| Compound | Case | Theory | Remark | Initial-state contribution to the O 1s binding energy shift from the average over O atoms in the defect-free film [eV] | ΔEB(O 1s, initial state) with respect to the same site in the defect-free cell [eV] |
|---|---|---|---|---|---|
| InGaZnO4 in a low-density amorphous state at 5.24 g/cm³ | O atom (bonded to 2 In and 1 Zn; 3.67 Å from the defect) at an O vacancy (charge +2; the missing O was bonded to 1 Ga and 2 Zn; nearest metals Zn at 2.1 Å, Zn at 3.1 Å, Zn at 3.3 Å, Zn at 3.4 Å and In at 3.4 Å) | r²SCAN | not checked against measurements; a learned potential made the glass; includes a lasting rearrangement of the glass; without the cell's charged background, about 0.2 eV higher per unit of positive charge; with the core hole its sign may differ | -0.19 | 0.28 |